With PET-OMat-S (machine-learned potential), we obtain for PdIn4 (I41/a) a lowest optical phonon at the zone centre (negative if imaginary) of 32.97 cm⁻¹.
With EAM (force field), we obtain for AgCo4 (R-3m, #166) a lowest optical phonon at the zone centre (negative if imaginary) of 60.52 cm⁻¹.
Calculations on BiPbAu (Fddd, #70) with MACE-MPA-0 (machine-learned potential) yield a lowest optical phonon at the zone centre (negative if imaginary) of 20.08 cm⁻¹.
With PET-OMat-S (machine-learned potential), we obtain for AlCuCo2 (P4/mmm, #123) a lowest optical phonon at the zone centre (negative if imaginary) of 83.37 cm⁻¹.
Calculations on Ba3InO (Pm-3m) with DFT (PBEsol) yield a lowest optical phonon at the zone centre (negative if imaginary) of 35.65 cm⁻¹.
Calculations on InAuSe2 (R-3m, #166) with PET-OMAD-S (machine-learned potential) yield a lowest optical phonon at the zone centre (negative if imaginary) of 49.77 cm⁻¹.
With PET-OMat-S (machine-learned potential), we obtain for NiPt2Ti3Si3 (Imm2, #44) a lowest optical phonon at the zone centre (negative if imaginary) of 104.0 cm⁻¹.
Calculations on ScAlGe2O7 (C2, #5) with MACE-MPA-0+D3(BJ) (machine-learned potential) yield a lowest optical phonon at the zone centre (negative if imaginary) of 43.68 cm⁻¹.
Calculations on FeCoAl (I4mm) with DFT (PBEsol) yield a lowest optical phonon at the zone centre (negative if imaginary) of 258.0 cm⁻¹.
Calculations on C12H8Br2AuN4 (P-1, #2) with rVV10 yield a lowest optical phonon at the zone centre (negative if imaginary) of 41.67 cm⁻¹.
With MACE-MPA-0 (machine-learned potential), we obtain for Pb3Zn2CdS3Se3 (Cm) a lowest optical phonon at the zone centre (negative if imaginary) of 17.71 cm⁻¹.
With MACE-MPA-0 (machine-learned potential), we obtain for Cr3Nb3C2N4 (P3m1, #156) a lowest optical phonon at the zone centre (negative if imaginary) of -82.26 cm⁻¹.
Calculations on Mg2GeO4 (P-3m1, #164) with DFT (PBEsol) yield a lowest optical phonon at the zone centre (negative if imaginary) of 121.6 cm⁻¹, a mean electronic relative permittivity of 3.165, a long-wavelength refractive index (mean over directions) of 1.779 and a birefringence (extraordinary less ordinary index) of 0.068. When Mg2GeO4 (spinel, Fd-3m) is measured, the refractive index is 1.768 (at 589 nm).
Calculations on ZnCa2O3 (P-3m1, #164) with PBEsol+D3(BJ) yield a lowest optical phonon at the zone centre (negative if imaginary) of 120.4 cm⁻¹.
Calculations on Hf2Si3N5 (I4/mmm, #139) with SevenNet-0 (machine-learned potential) yield a lowest optical phonon at the zone centre (negative if imaginary) of -431.6 cm⁻¹.
With SevenNet-l3i5 (machine-learned potential), we obtain for MoAu5 (Cmmm) (remark: not the ground state) a lowest optical phonon at the zone centre (negative if imaginary) of 27.66 cm⁻¹.